{"compound": "Al2CoRu(110) surface", "space_group": "P4/mmm", "system": "4.1 Å thick film", "method": "SevenNet-l3i5 (machine-learned potential)", "surface energy [J/m^2]": 2.15}
{"compound": "AlMg4Sb(11-20) surface", "space_group": "R-3m", "system": "9.4 Å thick film", "method": "DFT (PBEsol)", "surface energy [J/m^2]": 0.63}
{"compound": "β-NaFeO2-type GaLiS2(010) surface", "system": "7.9 Å thick film", "method": "DFT-LDA", "remark": "doubtful: it includes the strain energy of another functional's geometry", "surface energy [J/m^2]": 0.61}
{"compound": "Al3Cu(111) surface", "space_group": "Pm-3m", "system": "6.7 Å thick film", "method": "PET-OMAD-S (machine-learned potential)", "surface energy [J/m^2]": 0.88}
{"compound": "As2Ga3P(100) surface", "space_group": "Imm2", "system": "8.0 Å thick film", "method": "PBE+D3", "remark": "doubtful: it includes the strain energy of another functional's geometry", "surface energy [J/m^2]": 0.80}
{"compound": "cubic BaCl2(111) surface", "system": "16.7 Å thick film", "method": "r2SCAN meta-GGA", "surface energy [J/m^2]": 0.22}
{"compound": "GePbSSe(010) surface", "space_group": "Pmn21", "system": "11.5 Å thick film", "method": "DFT (PBEsol)", "surface energy [J/m^2]": 0.15}
{"compound": "HgMg2Te4Zn(11-20) surface", "space_group": "R3m", "system": "9.1 Å thick film", "method": "RPBE", "remark": "doubtful: it includes the strain energy of another functional's geometry", "surface energy [J/m^2]": 0.19}
{"compound": "ScVC2", "space_group": "R-3m", "system": "(11-20) surface, 9.2 Å film", "method": "RPBE", "remark": "doubtful: it includes the strain energy of another functional's geometry", "surface energy [J/m^2]": 2.11}
{"compound": "Ag2Sr(110) surface", "space_group": "Imma", "system": "8.2 Å thick film", "method": "AM05", "remark": "doubtful: it includes the strain energy of another functional's geometry", "surface energy [J/m^2]": 0.91}
{"compound": "Au2Cu9Pt(0001) surface", "space_group": "P-3m1", "system": "12.8 Å thick film", "method": "DFT (PBE)", "remark": "doubtful: it includes the strain energy of another functional's geometry", "surface energy [J/m^2]": 1.40}
{"compound": "GeO4Si(110) surface", "space_group": "C2221", "system": "10.2 Å thick film", "method": "vdW-DF-cx", "remark": "doubtful: it includes the strain energy of another functional's geometry", "surface energy [J/m^2]": 0.98}
{"compound": "CoGa3(100) surface", "space_group": "P42/mnm", "system": "12.5 Å thick film", "method": "MACE-MPA-0 (machine-learned potential)", "surface energy [J/m^2]": 1.39}
{"compound": "ilmenite-type LiNbO3(0001) surface", "space_group": "R-3", "system": "4.7 Å thick film", "method": "DFT (PBE)", "remark": "doubtful: it includes the strain energy of another functional's geometry", "surface energy [J/m^2]": 0.33}
{"compound": "GeSr2(010) surface", "space_group": "Pnma", "system": "7.7 Å thick film", "method": "DFT (PBEsol)", "surface energy [J/m^2]": 0.68}
{"compound": "CTiW(11-20) surface", "space_group": "P3m1", "system": "4.5 Å thick film", "method": "PET-OMAD-S (machine-learned potential)", "surface energy [J/m^2]": 3.48}
{"compound": "Li2O(111) surface", "space_group": "Fm-3m", "system": "16.0 Å thick film", "method": "r2SCAN meta-GGA", "remark": "doubtful: it includes the strain energy of another functional's geometry", "surface energy [J/m^2]": 0.66}
{"compound": "CdTi(100) surface", "space_group": "P4/nmm", "system": "4.3 Å thick film", "method": "PET-OMat-S (machine-learned potential)", "surface energy [J/m^2]": 1.28}
{"compound": "FeNi(11-20) surface", "space_group": "P-6m2", "system": "7.5 Å thick film", "method": "EAM (force field)", "surface energy [J/m^2]": 1.82}
{"compound": "HfO4W(010) surface", "space_group": "Pmmm", "system": "10.3 Å thick film", "method": "DFT (PBE)", "remark": "doubtful: it includes the strain energy of another functional's geometry", "surface energy [J/m^2]": 1.07}
{"compound": "CHfNTi(11-20) surface", "space_group": "R3m", "system": "9.5 Å thick film", "method": "DFT (PBE)", "surface energy [J/m^2]": 3.07}
{"compound": "In2Na(10-11) surface", "space_group": "P6/mmm", "system": "11.1 Å thick film", "method": "PET-OMat-S (machine-learned potential)", "surface energy [J/m^2]": 0.28}
{"compound": "S(001) surface", "space_group": "Pm-3m", "system": "20.3 Å thick film", "method": "DFT (PBEsol)", "remark": "doubtful: the cells may differ in a second way, such as a distortion that only some of them made, so their differences needn't come from the stated change", "surface energy [J/m^2]": 0.12}
{"compound": "Cs2FI(11-20) surface", "space_group": "R-3m", "system": "9.6 Å thick film", "method": "SevenNet-0 (machine-learned potential)", "surface energy [J/m^2]": 0.04}